Simulation summary

| Formula | Space group | System | Method | Result |
|---|---|---|---|---|
| Nb₆PdPt | Pm3̄, no. 200 | - | r²SCAN+Gutzwiller | ratio of the Gutzwiller effective mass to the band mass 1.04; r.m.s. on-site magnetic moment per Cartesian component at the largest-moment site (Gutzwiller method) 1.694 μ_B |
| NaNb6Se8 | I-42m | - | r²SCAN+Gutzwiller | ratio of the Gutzwiller effective mass to the band mass 1.09; r.m.s. on-site magnetic moment per Cartesian component at the largest-moment site (Gutzwiller method) 1.682 μ_B |
| TiCrAs | P-62m | - | r²SCAN+Gutzwiller | ratio of the Gutzwiller effective mass to the band mass 1.16; r.m.s. on-site magnetic moment per Cartesian component at the largest-moment site (Gutzwiller method) 1.846 μ_B |
| NbFeB₃ | Cmcm, no. 63 | - | r²SCAN+Gutzwiller | ratio of the Gutzwiller effective mass to the band mass 1.17; γ per f.u. (Gutzwiller) 10.9 mJ/(mol K²); r.m.s. on-site magnetic moment per Cartesian component at the largest-moment site (Gutzwiller method) 1.65 μ_B |
| Y₂Ru | I4/mcm, no. 140 | - | r²SCAN+Gutzwiller | ratio of the Gutzwiller effective mass to the band mass 1.01 |
| LiV₂N₃ | Cmcm, no. 63 | bands: pbesol | PBEsol+Gutzwiller | ratio of the Gutzwiller effective mass to the band mass 1.10; γ per f.u. (Gutzwiller) 9.9 mJ/(mol K²); r.m.s. on-site magnetic moment per Cartesian component at the largest-moment site (Gutzwiller method) 1.61 μ_B |